Calculated properties

We ran r2SCAN+U on Mg3MnFe4Mo4O16 (C2/m, monoclinic) and found that its maximum atomic magnetic moment μ_max is 4.05 μB, its saturation magnetization is 0.00 T and its magnetic energy difference ΔE = E_other − E_FM (lowest-energy other order) is -249 meV per magnetic atom.